Calculated properties

Q: What does SevenNet-l3i5 (machine-learned potential) give for Au$_{2}$In$_{2}$SnSb (gold indium tin antimonide) [R3m]?
A: The volume is 25.8 Å³ per atom.

Task: estimate the HSE result for Ac4N2Te3 [C2/m].
Answer: CBM effective mass 0.47 m₀

Q: What does r²SCAN give for Rb$_{2}$NaInF$_{6}$ (rubidium sodium indium fluoride) [I4/m] (remark: doubtful)?
A: The elastic stiffness c13 is 23.50 GPa, the elastic stiffness c33 is 86.50 GPa, the elastic stiffness c44 is 22.06 GPa, the polycrystalline Poisson's ratio ν (Hill average) is 0.260, the longitudinal wave velocity of the polycrystalline aggregate is 4.257 km s⁻¹ and the polycrystalline shear wave velocity is 2.425 km s⁻¹.

Task: estimate the GGA-PBEsol result for the Hf-Zn-Ga compound Hf$_{2}$ZnGa [Fm$\bar{3}$m].
Answer: lowest ω$_{opt}$(Γ) (< 0 if imaginary) 126.2 cm^-1